Calculated properties

According to DFT-r2SCAN, pyrite-type lead dioxide has a free path beyond which half of the heat is carried at 300 K by the Boltzmann equation in r2SCAN of 8.2 nm and a share of the heat-carrying phonons' scattering that is by four-phonon collisions at 300 K by the Boltzmann equation in r2SCAN of 15.0 %.
According to DFT-r2SCAN, NbSiO<sub>4</sub> [I4<sub>1</sub>/amd] has a free path beyond which half of the heat is carried at 300 K by the Boltzmann equation in r2SCAN of 56.0 nm and a share of the heat-carrying phonons' scattering that is by four-phonon collisions at 300 K by the Boltzmann equation in r2SCAN of 5.5 %.
At the DFT-r2SCAN level, BaZn2(AsO4)2 [P21/c] shows a free path beyond which half of the heat is carried at 300 K by the Boltzmann equation in r2SCAN of 20.9 nm and a share of the heat-carrying phonons' scattering that is by four-phonon collisions at 300 K by the Boltzmann equation in r2SCAN of 32.9 %.
At the DFT-r2SCAN level, Fe<sub>2</sub>SnS<sub>4</sub> [Pnma] shows a free path beyond which half of the heat is carried at 300 K by the Boltzmann equation in r2SCAN of 9.7 nm, a share of the heat-carrying phonons' scattering that is by four-phonon collisions at 300 K by the Boltzmann equation in r2SCAN of 17.9 % and a share of the lattice thermal conductivity in r2SCAN at 300 K that is left in grains of 50 nm of 82.7 %.